DFT-r2SCAN gives forsterite (dimagnesium silicate) a hole mass (harmonic mean over directions) of 2.146 m_e.
DFT-r2SCAN gives InAl2PAs2 [I-4m2] (at 0.5 GPa) a hole mass (harmonic mean over directions) of 0.247 m_e.
DFT-PBEsol gives CsF6TiTl [P3m1, trigonal] (-3% uniaxial strain along [11-20], other dimensions held) (remark: doubtful) a hole mass (harmonic mean over directions) of 2.610 m_e.
PBE+D3 predicts that Ge2N2O [Imm2, orthorhombic] (-3% uniaxial strain along [010]) (remark: doubtful) has a hole mass (harmonic mean over directions) of 1.422 m_e.